(101)-oriented alpha-cristobalite SiO₂ with a silanol number of 4.9 OH/nm2 (all single silanols), reaction O-SiHCl2* + H2O → O-SiCl2(OH)* + H2 (co-reactant's ligand exchange; following O-H* + SiHCl3 → O-SiHCl2* + HCl; the grafted Si is bonded to one O of the surface), 1.63 nm² supercell
functional: r²SCAN+rVV10
saddle-point distance R(Si···O) of the bond formed in the reaction: 1.69 angstrom
saddle-point distance R(H···O) of the bond formed in the reaction: 1.06 angstrom
H···H distance at the TS (bond formation): 1.14 angstrom
transition-state O-H bond length, shorter of the two bonds broken: 1.11 angstrom
transition-state O-H bond length, longer of the two bonds broken: 1.44 angstrom
saddle-point distance R(Si···H) of the bond broken in the reaction: 1.61 angstrom